HSE06 gives Ac1 Ca2 S6 U1 (space group R3, No. 146) a calculated minimum vertical gap between the valence and conduction bands of 2.79 eV.
HSE06 gives TlLuTe2 (space group R-3m) a calculated minimum vertical gap between the valence and conduction bands of 2.07 eV, a calculated energy gap including spin-orbit interaction of 0.79 eV and a calculated lowest direct bandgap including spin-orbit interaction of 1.80 eV.
HSE06 predicts that O6 Sc1 Sr2 U1 (space group P21/c, No. 14) has a calculated minimum vertical gap between the valence and conduction bands of 3.90 eV.
HSE06 predicts that Ag2 Na2 Te4 U1 (space group C2/m, No. 12) has a calculated minimum vertical gap between the valence and conduction bands of 1.27 eV.
HSE06 predicts that Ca1 Cu3 Ga2 O12 Ta2 (space group Pn-3, No. 201) has a calculated minimum vertical gap between the valence and conduction bands of 3.83 eV and a calculated energy gap including spin-orbit interaction of 3.82 eV.
HSE06 gives Br1 Cl3 Tl4 (space group Pmmm, No. 47) a calculated minimum vertical gap between the valence and conduction bands of 2.47 eV, a calculated energy gap including spin-orbit interaction of 1.92 eV and a calculated lowest direct bandgap including spin-orbit interaction of 2.09 eV.
r²SCAN predicts that FrGeF5 (space group Imma) has a calculated minimum vertical gap between the valence and conduction bands of 6.30 eV, a calculated energy gap including spin-orbit interaction of 6.29 eV and a calculated lowest direct bandgap including spin-orbit interaction of 6.31 eV.
HSE06 gives C14H17ClO3S (space group P21, No. 4) a calculated minimum vertical gap between the valence and conduction bands of 4.96 eV and a calculated energy gap including spin-orbit interaction of 4.89 eV.
HSE06 predicts that beta-KrF2 has a calculated minimum vertical gap between the valence and conduction bands of 5.04 eV and a calculated energy gap including spin-orbit interaction of 4.77 eV.
HSE06 gives La2 Mg1 Nb1 O6 (space group P21/c, No. 14) a calculated minimum vertical gap between the valence and conduction bands of 1.68 eV.
r²SCAN predicts that Ag7Hf6F31 (space group R-3) has a calculated minimum vertical gap between the valence and conduction bands of 3.26 eV and a calculated energy gap including spin-orbit interaction of 3.15 eV.
HSE06 gives rock-salt CsF (space group Fm-3m) a calculated minimum vertical gap between the valence and conduction bands of 7.53 eV and a calculated energy gap including spin-orbit interaction of 7.24 eV. When it is measured, the band gap is 9.8 eV (rock salt, mostly low-temperature values).
HSE06 gives Ag1 Cl8 Cs3 Cu2 (space group C2/m, No. 12) a calculated minimum vertical gap between the valence and conduction bands of 1.03 eV.
HSE06 gives Na5Pr4Ge4O16F (space group I-4) (remark: 4f levels left out) a calculated minimum vertical gap between the valence and conduction bands of 5.57 eV.
HSE06 predicts that HoBi(AsO4)2 (space group I-4m2) (remark: 4f levels left out) has a calculated minimum vertical gap between the valence and conduction bands of 4.71 eV.
HSE06 gives Ga4 Se3 Te1 (space group P63mc, No. 186) a calculated minimum vertical gap between the valence and conduction bands of 1.44 eV, a calculated energy gap including spin-orbit interaction of 1.19 eV and a calculated lowest direct bandgap including spin-orbit interaction of 1.19 eV.